Calculations on MoPt4 (space group I4/m) with MEAM (force field) yield a volume per atom of 14.9 Å3/atom.